First-principles data

Calculations on a Ga dangling bond (backed by two As and one O) near the interface of Al2O3 on cation-terminated In0.5Ga0.5As(001) (0.5 Å into the In0.5Ga0.5As from interface 1, the upper cation-terminated (001) face of In0.5Ga0.5As against Al2O3, total charge 0, reaction: among the atoms of Ga• + HCl, a step that breaks As-In, In-O, O-Al and Cl-H and forms In-O, In-Cl, Ga-H and Al-O) with r2SCAN + harmonic transition-state theory (remark: one path at one site in one model; a more direct path may be much lower; an end point may not be fully relaxed; the reactants have a lower arrangement; only H's modes are counted; no tunnelling; not checked against measurements) yield a KIE (kH/kD) of the forward reaction at 125 °C of 2.1 and a KIE (kH/kD) of the forward reaction at 400 °C of 1.7.
Calculations on a dangling bond on an N atom bonded to three Ga, near the Al$_{2}$SiO$_{5}$–GaN(0001) interface (1.1 Å into the GaN from interface 2, the N face, (000-1), of GaN against Al2SiO5, total charge +1, reaction: among the atoms of N-H + H on an anion, a step that breaks N-H and O-H and forms N-H and O-H) with r2SCAN + harmonic transition-state theory (remark: one path at one site in one model; a more direct path may be much lower; the reactants have a lower arrangement; only H's modes are counted; no tunnelling; not checked against measurements) yield a KIE (kH/kD) of the forward reaction at 125 °C of 2.8 and a KIE (kH/kD) of the forward reaction at 400 °C of 1.9.
With r2SCAN + harmonic transition-state theory, we obtain for a Si dangling bond (backed by three Si, a centre of the Pb family) near the interface of SiO2/Si(001) (model 3) (0.9 Å into the Si from interface 1, total charge 0, reaction: Si-H + HCl → Si-Cl + H2) (remark: one path at one site in one model; only H's modes are counted; no tunnelling; not checked against measurements) a KIE (kH/kD) of the forward reaction at 125 °C of 2.1, a KIE (kH/kD) of the forward reaction at 400 °C of 1.8, a reverse-rate isotope ratio, H over D, at T = 125 °C of 2.1 and a reverse-rate isotope ratio, H over D, at T = 400 °C of 2.0.
Calculations on an ordinary Si–O bond near the interface between the SiO2 film and the GaN(1-100) surface (1.3 Å into the amorphous SiO2 from interface 1, total charge 0, reaction: among the atoms of Si-O + a free H atom, a step that forms O-H) with r2SCAN + harmonic transition-state theory (remark: one path at one site in one model; a more direct path may be much lower; only H's modes are counted; no tunnelling; not checked against measurements) yield a KIE (kH/kD) of the forward reaction at 125 °C of 1.3 and a KIE (kH/kD) of the forward reaction at 400 °C of 1.4.
Calculations on an O vacancy near the interface of orthorhombic HfO2(100) on amorphous SiO2 (1.9 Å into the amorphous SiO2 from interface 1, total charge 0, reaction: Si-Si + H2O → Si-OH + H-Si) with r2SCAN + harmonic transition-state theory (remark: one path at one site in one model; the bonds that change differ from those named; only H's modes are counted; no tunnelling; not checked against measurements) yield a KIE (kH/kD) of the forward reaction at 125 °C of 3.6, a KIE (kH/kD) of the forward reaction at 400 °C of 2.3, a reverse-rate isotope ratio, H over D, at T = 125 °C of 2.0 and a reverse-rate isotope ratio, H over D, at T = 400 °C of 1.7.